First-principles data

According to vdW-DF-cx, the (010) RbKCs₂S₆ surface in Cm, #8 (15.3 Å thick film) has a CBM depth below vacuum of 2.67 eV.